Calculated properties

* Bi2MnSr [C2], neutral vacancy on the Mn sublattice (site 1 of 2), cell size N_atoms = 32: HISS highest spin moment of any atom 4.511 μ_B
* MnBaS2O8 [R-3]: r2SCAN+rVV10 highest spin moment of any atom 4.463 μ_B
* Na2MoCl2F4 [C2/m]: HSE06 highest spin moment of any atom 1.710 μ_B
* Mn2RaO3 [C2/m]: MS0 highest spin moment of any atom 4.383 μ_B
* (110) FeRuTiGe surface [F-43m], 6.2 Å thick film: PBEsol highest spin moment of any atom 1.093 μ_B
* (11-20) AgNiF2 surface [R-3m], 7.3 Å thick film: PBEsol highest spin moment of any atom 1.645 μ_B
* MnSc2MgO6 [R-3]: HSEsol highest spin moment of any atom 2.737 μ_B
* ferroelectric lithium metatantalate [R3c], Ta-site Cd, 1-in-8 replacement: r²SCAN highest spin moment of any atom 0.330 μ_B
* V2OH2F2 [C2/c]: r2SCAN+rVV10 highest spin moment of any atom 1.557 μ_B
* (001) iron orthovanadate-IV surface, 4.8 Å thick film: HSE06 (remark: not the ground state; doubtful: the result may have an error that comes from the set-up or the analysis) highest spin moment of any atom 3.924 μ_B
* rhombohedral barium metatitanate, Ba-site Na, 1-in-9 replacement: N12 highest spin moment of any atom 0.044 μ_B
* MnCrSb2O8 [Cmmm]: r²SCAN (remark: not the ground state) highest spin moment of any atom 3.485 μ_B
* (100) AlGa2Mn3 surface [Cmmm], 7.6 Å thick film: HISS highest spin moment of any atom 4.289 μ_B
* MnLiF4 [P21/c]: r2SCAN+rVV10 highest spin moment of any atom 3.415 μ_B
* potassium hexachloromanganate(II) [Im-3m]: TM highest spin moment of any atom 4.463 μ_B
* (100) trirutile VTa2O6 surface, 4.8 Å thick film: MGGAC (remark: not the ground state) highest spin moment of any atom 2.543 μ_B